Calculated properties

Compound  Space group  Case  Theory  Remark  Result
Si(100)-(2×1):F with one F per dimer atom  -  etch step (*Si)2(*SiF)SiF + ClF(g) → (*Si)(*SiF)SiF2 + *SiCl (ClF breaking the Si-Si back bond), supercell cross-section 1.18 nm²  transition-state theory on HSE06-D3(BJ)//r2SCAN+rVV10 with a ωB97M-V cluster correction  r2SCAN+rVV10 missed its lab check on barriers; a lower path may exist  log₁₀ of the barrier-crossing rate (s⁻¹ per free site) from the gas phase at 25 °C and 1 Torr -10.0; log₁₀ of the barrier-crossing rate (s⁻¹ per free site) from the gas phase at 250 °C and 1 Torr -4.5; log₁₀ of the barrier-crossing rate (s⁻¹ per free site) from the gas phase at 600 °C and 1 Torr -1.4; log₁₀ of the surface reaction rate constant k (s⁻¹) from the adsorbed state at 25 °C -3.5; log₁₀ of the surface reaction rate constant k (s⁻¹) from the adsorbed state at 250 °C 3.5
4H-SiC(0001) with a monolayer of H (one on each outermost Si atom)  -  etch step (*C)2SiH2 + H(g) → (*C)SiH3 + *C• (H• breaking the Si-C back bond, from the Si side; once the site has reacted with 1 H2), supercell cross-section 0.98 nm²  r2SCAN+rVV10  on the hexagonally stacked one of this polytype's two terraces  E_HOMO (slab, before reaction, vs. vacuum) -6.07 eV; E_LUMO − E_vac of the slab before reaction -3.28 eV
interstitial F in non-crystalline In-Zn oxide of metal ratio In:Zn = 2:1  -  site where it relaxes to a fluoride ion in the -1 charge state, F coordinated to two Zn (1.98, 1.98 Å) and one In (2.46 Å), Fermi level at the CBM, referenced to ½F2  HISS  a learned potential made the glass; not checked against measurements; one site in one model  E^f (q = -1) -3.32 eV
amorphous HfOF2  -  reaction Hf* + 4 F* + SiBr4(g) → Hf vacancy + HfF3Br(g) + SiFBr3(g) at a top Hf atom (originally bonded to 6 F), 1.39 nm² cell  RPBE//r2SCAN+rVV10  r2SCAN+rVV10 missed its lab check on which materials etch; one site of one small amorphous model  overall reaction energy per atom removed 0.52 eV
amorphous Ga2O3  -  O atom (neighbours Ga at 1.87 Å (which has 4 O), Ga at 1.88 Å (5 O), Ga at 1.92 Å (3 O); 2.99 Å from the defect) at an O vacancy (charge +1; the missing O was bonded to 3 Ga; nearest metals Ga at 1.7 Å, Ga at 2.0 Å, Ga at 2.3 Å, Ga at 3.1 Å and Ga at 3.2 Å)  LAK on r2SCAN geometries  not checked against measurements; a learned potential made the glass; this form is never the stable one in HSE06  A_iso(¹⁷O) -62.4 MHz; principal ¹⁷O hyperfine coupling constant of smallest magnitude -50.0 MHz; intermediate-magnitude principal component of the oxygen-17 hyperfine interaction -50.4 MHz; ¹⁷O hyperfine coupling Azz (largest-magnitude principal value) -86.7 MHz
clean ruthenium (0001) surface  -  reaction SiH3(NiPr2) → SiH2(NiPr2)* + H* (SiH3(NiPr2) = (diisopropylamino)silane) at a full inhibitor layer of butanethiol (bound by BuSH → C4H9S* + ½ H2; 5.7 per nm²), A = 1.57 nm², P = 10 Pa  transition-state theory on optB88-vdW//r2SCAN+rVV10  not checked against measurements; from a constrained structure, not a true saddle; with estimated vibrations  activation energy of the reaction from the adsorbed state, from the local Arrhenius slope at 250 °C 5.20 eV; log10(k/s⁻¹) from the adsorbed state at 250 °C -37.4; log10 of the reactive sticking probability at 250 °C -51.2
alpha-quartz SiO2  P3221  Bi on Si's site, with the pure elements as reservoirs  r2SCAN with HSE06 band edges  not converged with the cell's size; not checked against measurements  midgap formation energy 7.65 eV; equilibrium charge state for a mid-gap Fermi level -1 e
InGaZnO4 (amorphous, quench rate = 3 K/ps)  -  Ga atom (bonded to 5 O; 3.63 Å from the defect) at an O vacancy (charge 0; the missing O was bonded to 2 Ga and 1 Zn; nearest metals Zn at 1.4 Å, Ga at 1.6 Å, Ga at 2.6 Å, Ga at 3.2 Å and Zn at 3.5 Å)  LAK on r2SCAN geometries  such values missed their lab check; a learned potential made the glass  gallium-71 quadrupolar coupling C_Q -12.6 MHz
gaseous Ir(CO)3(NO)⁺  -  doublet, cation of: tricarbonyl(nitrosyl)iridium  ωB97X-D3(BJ)  -  Hirshfeld partial charge on iridium 0.13 e; minimum Hirshfeld charge on a single CO ligand 0.20 e; maximum Hirshfeld partial charge among the CO ligands 0.22 e; Hirshfeld charge on the nitrosyl ligand 0.24 e; Ir Hirshfeld spin population 0.08; Hirshfeld spin population per carbonyl ligand (minimum value) 0.00
V_O defect in the interface region of a-Al2O3 on a-InGaZnO4  -  d = 6.6 Å from interface 2 into a-InGaZnO4, first shell 2 Ga / 1 In / 1 Zn  TASK  one site in one model; a metastable level in HSE06; the glass itself may hold the carrier; includes a wider rearrangement of the stack; not converged with the cell's size; a lower structure may be missing; the same calculation in HSE06 missed its lab check  defect level (+2/+1) above EV of a-InGaZnO4 2.42 eV
isolated neutral Si–Mo atom pair  -  lowest electronic state found, relative to the separated-atom limit  scalar-relativistic LDA  not checked against measurements  E_int at R = 0.2 Å 10725.8 eV; E_int at R = 0.25 Å 6568.5 eV; E_int at R = 0.3 Å 4287.0 eV; E_int at R = 0.35 Å 2962.2 eV; E_int at R = 0.4 Å 2133.1 eV; E_int at R = 0.45 Å 1543.4 eV
Ge-doped polar orthorhombic ZrO2 (Pca2₁) with Ge on 6.25% of cation sites  -  (001) film, -3% biaxial strain, Zr30Ge2O64 SQS cell, single domain, axis 1 = long axis, axis 3 ∥ P (fluorite reference)  DFT (LDA)  not checked against measurements  piezoelectric coefficient e33 -1.16 C/m2; piezoelectric coefficient e31 -0.76 C/m2; piezoelectric coefficient e32 -2.50 C/m2; piezoelectric coefficient e15 0.01 C/m2; piezoelectric coefficient e24 1.04 C/m2